Simulation summary

Formula & Case & Theory & Remark & ΔBE(Zr 3d5/2) vs. the substrate peak [eV] & Zr 3d5/2 XPS shift due to initial-state effects, measured from the substrate's own peak [eV] & Zr 3d5/2 final-state shift vs. the substrate line [eV] \\
\hline
hydroxylated m-ZrO2(-111) slab with 4.5 bridge-bonded OH per nm² of surface & surface Zr atom (bonded to 6 O, and to Cl of the adsorbate; 1.5 Å below the adsorbate-free surface's top heavy atom) beside intact adsorbed SiH2Cl2, adsorption density 0.75 nm⁻² & r²SCAN ΔSCF on r²SCAN+rVV10 geometries & its lab check passed, but had no case like this; at best metastable, as a reacted form is lower; a bond of the surface opens; less sure for a transition metal in a compound & 0.13 & 0.07 & 0.06 \\